Computed values

[HSE06 hybrid DFT] Ba3Bi2MgO9 (P63/mmc): calculated band gap = 2.97 eV
[HSE06 hybrid DFT] monoclinic Ca5MgO6 (C2/m, No. 12): calculated band gap = 5.58 eV
[DD-r2SCANH with spin-orbit coupling] BaTiSi3O9 (P-6c2): calculated band gap = 6.84 eV
[HSEsol] GaAl31Ge16Te16 (P2): calculated band gap = 1.54 eV
[HSE06 hybrid DFT] orthorhombic ordered Ba0.5Ca0.5Ga2O4 (Imm2, No. 44): calculated band gap = 4.96 eV
[HSE06 hybrid DFT] ZrOsH3 (Cmcm): calculated band gap = 0.00 eV
[r2SCAN+rVV10] monoclinic KAuI4 (potassium tetraiodoaurate) (P2_1/c, No. 14): calculated band gap = 0.43 eV
[r2SCAN meta-GGA] cubic Gd3Sb5O12 (I-43m, No. 217): calculated band gap = 3.58 eV
[HSE06 hybrid DFT] rhombohedral Li24AuNb7O32 (R3m, No. 160): calculated band gap = 3.79 eV
[HSE06 hybrid DFT] orthorhombic HgGaSbTe (Pmm2, No. 25): calculated band gap = 0.00 eV
[r2SCAN+rVV10] orthorhombic Ca4NF5 (Immm, No. 71): calculated band gap = 2.68 eV
[r2SCAN+rVV10] wurtsalt ZnZrN2: calculated band gap = 2.47 eV